Computed values

At the r2SCAN+rVV10 level, an O atom (bonded to C, and to Hf of the surface) of intact adsorbed tBuCOOH on a-HfO2 with OH coverage of 6.7 nm⁻² (surface concentration Γ = 0.84 nm⁻²) (remark: one small patch, and a learned potential made the glass; at best metastable, as a reacted form is lower) shows an O-C bond distance of 1.24 Å, an O–Hf(surf) bond length of 2.28 Å and a height above the topmost non-hydrogen atom of the adsorbate-free surface of -1.3 Å.